DFT results

We ran PET-MAD-S 1.6 (machine-learned potential) on trigonal ordered Ga<sub>0.375</sub>Al<sub>0.625</sub>P (P3m1, #156) and found that its average κ<sub>L</sub> at 300 K is 46.54 W m-1 K-1, its lattice thermal conductivity κ<sub>⊥</sub> (normal to c) at 300 K is 55.22 W m-1 K-1, its phonon thermal conductivity along the c-axis at 300 K is 29.19 W m-1 K-1 and its directionally averaged lattice thermal conductivity at 300 K without isotope scattering is 47.37 W m-1 K-1.
When cubic Rb<sub>2</sub>CaMgF<sub>6</sub> (Fm-3m, #225) (under an applied pressure of 4.5 GPa) is calculated with HSE06, the lowest ω<sub>opt</sub>(Γ) (< 0 if imaginary) is 79.20 cm⁻¹.
When cubic HfFe<sub>4</sub>Pd (F-43m, #216) is calculated with HSE06, the E<sub>form</sub> is -0.18 eV/atom.
When TiMo2Ga9 (Fmmm) (on the lattice of TiMo2Al9) is calculated with PBEsol (remark: without LO-TO splitting), the highest phonon wavenumber at q = 0 (without LO–TO splitting) is 268 cm⁻¹.